Within r2SCAN on HSE06 geometries, a tantalum–hydrogen defect pair (Ta(Hf)–H(i)) in monoclinic hafnium oxide (P21/c, no. 14) (charge -1, spin 1/2, about C1 symmetry, nucleus: O with 2 Hf at 2.02 to 2.12 Å and 1 Ta at 2.07 Å, 2.07 Å from the atom with the most spin) (remark: in a test radical the isotropic part was over 25% off the all-electron value) is found to have an isotropic ¹⁷O hyperfine coupling a of 0.91 MHz and an axial ¹⁷O hyperfine coupling b (A∥ = a + 2b) of -2.70 MHz.